Computed values

Within ωB97X-D3(BJ), the transition state of the gas-phase reaction RuCp2 + Si(OH)4 → Ru(OSi(OH)3)Cp + CpH (singlet path; second reactant: a molecular model of a silanol, in a model with no Si-H; surface modeled: silica) is found to have a r_H–C (forming bond) of 1.31 Å and a BO_Mayer(H–C) of the forming bond of 0.57. Within harmonic transition-state theory on r²SCAN+rVV10//rev-vdW-DF2, Al(C2H5)2* + TaI5* → Al(C2H5)2I* + TaI4* on Al3Ta(110) (Al termination) (remark: the same calculation in rev-vdW-DF2 missed its lab check on barriers; further bonds break past the saddle) is found to have a base-10 logarithm of the per-site reverse rate constant in s⁻¹ at 300 °C and unit coverages of -0.5. The etch step *WOF2 + *F → WOF3(g) (the W is an adatom, and takes F from the terrace) on W(110) with its terrace covered by 3.5 F per nm² (1.13 nm² slab cell) was studied in r²SCAN+rVV10 (remark: the open-shell product is less sure), where its ZPE(separated products) − ZPE(reactants) equals -0.02 eV. Within harmonic transition-state theory on RPBE//rev-vdW-DF2, MoO2Cl* → MoO2* + Cl* on Mo(110) (remark: the saddle is mainly another motion than the bond's breaking) is found to have a lg(k_fwd/s⁻¹) at 200 °C of 11.0, a lg(k_fwd/s⁻¹) at 300 °C of 11.3, a lg(k_fwd/s⁻¹) at 400 °C of 11.5 and a base-10 logarithm of the per-site reverse rate constant in s⁻¹ at 300 °C and unit coverages of 8.3.